Cl substituting for Br (3-fold site) in Ba4SbBr5 [C2/m] (1 in 15) was studied in RS-DDH, where its calculated widest gap near the Fermi level equals 3.057 eV and its calculated gap between filled and empty levels equals 3.057 eV.
Se substituting for O (site 1 of 4) in HfVSi2O7 [C2] (1 in 21) was studied in HLE17, where its calculated widest gap near the Fermi level equals 2.133 eV and its calculated gap between filled and empty levels equals 2.133 eV.
Within DFT (LDA), Pt4S5Te3 [Pm] (remark: doubtful: it includes the strain energy of another functional's geometry) is found to have an energy of formation of -0.44 eV/atom.
Within DFT-HSE06, Ru6ZnSi5 [C2/m] is found to have a density of states within about 0.4 eV of the Fermi level of 0.174 states/eV per atom.
The (100) surface of stishovite (silicon(IV) oxide) [No. 136] (8.4 Å thin film) was studied in MVS, where its ionization energy equals 9.26 eV. In experiments on SiO2 (amorphous), the ionisation energy is 9.4 eV.
Within SevenNet-0 (machine-learned potential), a neutral Si vacancy (site 1 of 3) in Ca2TiPt3Si4 [P-4m2] (40-atom cell, from the pure elements) is found to have a defect formation energy of 0.93 eV.
Within DFT-HSE06, the (010) surface of Au3In4Sb2 [Immm] (7.0 Å film) (remark: doubtful: the cell's symmetry or starting geometry may have kept it from a lower structure) is found to have a density of states within about 0.2 eV of the Fermi level of 0.344 states/eV per atom.
Ge4PdPt2 [No. 166] was studied in r²SCAN+SOC (remark: doubtful: it includes the strain energy of another functional's geometry), where its energy of formation equals -0.32 eV/atom.
Within HISS, the (10-10) surface of Al3Mg3RhSi2 [No. 189] (5.8 Å thin film) (remark: doubtful) is found to have a work function of 4.44 eV.
P substituting for S (site 4 of 4) in TaWS4 [R3m] (1 in 16) was studied in r²SCAN+D3(BJ), where its density of states within about 0.4 eV of the Fermi level equals 0.315 states/eV per atom.
The neutral hafnium vacancy (V(Hf)) (next to 8 Fe) in Fe2Hf3Ni [No. 123] (24-site supercell, all Δμ = 0 relative to the elemental phases) was studied in DFT (LDA) (remark: doubtful: it includes the strain energy of another functional's geometry), where its defect formation energy equals 4.14 eV.
The (11-20) surface of BaCu2Si2Sr [No. 164] (8.2 Å thin film) was studied in DFT-PBEsol, where its density of states within about 0.2 eV of the Fermi level equals 0.854 states/eV per atom.
Within DFT-r2SCAN, AlY4Zn3 [No. 47] is found to have a density of states within about 0.4 eV of the Fermi level of 0.689 states/eV per atom.
Within DD-PBE0, the neutral vanadium vacancy (Vac(V)) in AgF6V [No. 132] (supercell of 32 atoms) is found to have a calculated gap between filled and empty levels of 0.453 eV, a net spin moment of the cell of 1 μB and a largest spin moment on one atom of 0.283 μB.
The (010) surface of BaCrCuTe3 [No. 11] (6.3 Å thin film) was studied in DFT-HSE06, where its largest spin moment on one atom equals 3.699 μB.
The neutral fluorine vacancy (V(F)) in rubidium hexafluorobismuthate (RbBiF6) [No. 148] (supercell of 24 atoms) was studied in DFT-HSE06, where its calculated widest gap near the Fermi level equals 3.203 eV, its calculated gap between filled and empty levels equals 1.791 eV, its net spin moment of the cell equals 1 μB and its largest spin moment on one atom equals 0.168 μB.
Within Stillinger-Weber (force field), HgS2SeZn2 [No. 156] (remark: without LO-TO splitting) is found to have a top optical phonon of 433 cm-1.
The (10-10) surface of AuBiIn [No. 186] (7.8 Å thin film) was studied in DFT (LDA) (remark: doubtful), where its work function equals 4.20 eV.
The (110) surface of IrV3 [No. 225] (10.5 Å thin film) was studied in vdW-DF-cx, where its calculated band gap equals 0.00 eV. As measured, bulk IrV3 (A15, Pm-3n) has a band gap of 0 eV (a metal, no gap).
Within HISS, an ultrathin sheet of N2O6Pd [No. 14] (thickness of 2 layers) is found to have a calculated band gap of 4.77 eV.
The neutral sulfur vacancy (V(S)) (site 1 of 2) in Cd8S3Se3Te2 [No. 6] (supercell of 32 atoms) was studied in r²SCANh, where its calculated widest gap near the Fermi level equals 1.883 eV and its calculated gap between filled and empty levels equals 1.883 eV.
The (100) surface of In2SeS [Pmn21] (10.1 Å film) was studied in optB86b-vdW, where its electron affinity equals 4.36 eV.
The (001) surface of perovskite CaCrO3 (7.8 Å thin film) was studied in r²SCAN+rVV10 (remark: not the ground state), where its net moment equals 0.40 μB/atom.
A film with its surfaces parallel to the (10-10) planes of CaLa2Te3 (~12 Å slab cut parallel to {211} of the cubic parent structure, with Lu occupying the outermost La sites) was studied in DFT-HSE06, where its calculated band gap equals 0.00 eV.